1. orthorhombic Hf2Ti4CN (Immm): PBEsol, fully quasi-harmonic mean linear thermal expansion coefficient at 300 K (full QHA, PBEsol) 6.1 ×10⁻⁶ K⁻¹
2. AgAuZn2 (Fm-3m): PBEsol, fully quasi-harmonic mean linear thermal expansion coefficient at 300 K (full QHA, PBEsol) 25.9 ×10⁻⁶ K⁻¹
3. tetragonal LaAlSi (I41md): PBEsol, fully quasi-harmonic mean linear thermal expansion coefficient at 300 K (full QHA, PBEsol) 10.4 ×10⁻⁶ K⁻¹
4. Y4PdGa12 (Im-3m): PBEsol mean linear thermal expansion coefficient at 300 K (full QHA, PBEsol) 16.4 ×10⁻⁶ K⁻¹, magnitude ratio of negative to positive mode contributions to the CTE at 300 K (PBEsol) 0.0 %